Computed values

Crystal, Symmetry, System, Method, Remark, Result, experimental value
Y6PdTe2, Pnma, (100) surface, "PET-MAD, on structures that it relaxed and DFT didn't", "on (100), next to Y", "barrier to splitting gaseous CH4 by a learned potential, which relaxed the structures 0.249 eV; barrier to splitting adsorbed CH4 by a learned potential, which relaxed the structures 0.59 eV; transition-state energy for splitting CH4 by a learned potential, which relaxed the structures 0.25 eV; energy of CH4's fragments side by side by a learned potential, which relaxed the structures -1.59 eV", -
SmPt2Cu3, #191, -, r²SCAN, -, formation energy -0.58 eV per atom, -
ThBi2, Pnma, -, r²SCAN, -, formation energy -0.67 eV per atom, -
CaGa2H2, #164, -, r²SCAN, -, density 4.23 g/cm³; energy above competing phases -30 meV/atom; cohesive energy 2.93 eV/atom; states at Fermi level 0.04 per eV per atom, -
Co14Ni, #136, -, r²SCAN, -, formation energy 0.06 eV per atom, -
Cs3Y3HgCd2Se9, #63, -, r2SCAN+rVV10, -, volume 31.0 Å³ per atom, -
T2-MgAl2C2, #164, neutral v_Al defect, r2SCAN with the RPA's correction, -, energy of a vacancy of Al with the RPA's correction 4.85 eV, -
Zr3Te2, #139, -, r2SCAN+rVV10, -, exfoliation energy 27.8 meV/Å², -
Zn2SnSiP4, #82, -, an optimally tuned hybrid (PBE-based), -, tuned share of exact exchange at short range 22.9 %; spread of the Wannier function that it's tuned on 3.10 Å², -
ZrSiO4 (zirconium silicate), #141, -, "r2SCAN (on a learned potential's structures, which DFT didn't relax again where its forces were small, with any size correction from that potential's own relaxations)", -, migration barrier for interstitial Cu along the easiest path 0.037 eV, -
Zr2TiO6, #60, -, r²SCAN, -, net magnetic moment 0.00 μB per atom, -
Cu15Mg8GeO32, #12, -, r2SCAN+U, -, calculated band gap 0.00 eV, -
PbMg8Cd3S12, P1, -, r2SCANh, -, calculated band gap 2.79 eV, -
Hg3Cd8RuTe12, #1, (1 0 1) slab, r2SCAN+rVV10, -, surface energy 0.43 J/m², -
nitratine (NaNO3), R-3c, -, r²SCAN, -, elongation of the equilibrium shape 1; flatness of the equilibrium shape 1.45; share of the equilibrium shape on its main form of face 89 %; mean surface energy of the equilibrium shape 0.21 J/m²; formation energy of a 5 nm particle -0.978 eV per atom; sphericity of the equilibrium shape 0.825, -
Zn32S31, #160, spin polarization neglected, r²SCAN, -, formation energy -0.93 eV per atom, -
Li3LaP2, #164, -, r²SCAN, -, shear modulus 47 GPa; Young's modulus 111 GPa, -
PdRh2Nb4Se12, C2/m, (20-1) surface, r2SCAN+rVV10, -, work function 5.34 eV, -
Ir4ZnB3, #47, (0 0 1) slab, RPBE, -, adsorption energy of H by RPBE -0.08 eV, -
ZnIn2SnAs4, I-42m, In on Sn's site, the study of a defect in DD-RSH-CAM (with r2SCAN+rVV10's lattice and size correction), -, "defect's acceptor level by DD-RSH-CAM, above the valence-band top 0.20 eV; defect's deepest level by DD-RSH-CAM, from the nearer band edge 0.20 eV", -
Sr3Al2O6 (tristrontium aluminate), #148, -, r2SCAN+rVV10, -, calculated band gap 3.90 eV, Sr3Al2O6 (Pa-3): band gap 6.3 eV
NiTi4V7O28, #146, -, HSEsol, the magnetic order is undecided, largest atomic moment 2.03 μB; magnetisation 0.09 T; lead of parallel spins over the best other order 0.0 meV per magnetic atom, -
Ba3Si4P6, P21/m, -, HSE06, -, formation energy -0.77 eV per atom, -
Bi2O2Se (bismuth oxyselenide), #139, (0 0 1) slab, band alignment in G0W0 (on r2SCAN's bands), about 1.1 eV less on a face of like energy, ionisation energy by G0W0 6.11 eV; electron affinity by G0W0 4.87 eV; margin for making oxygen at pH 7 by G0W0 0.85 eV, "Bi2O2Se (I4/mmm): ionisation energy 5.1 eV (n-type, valence band level)"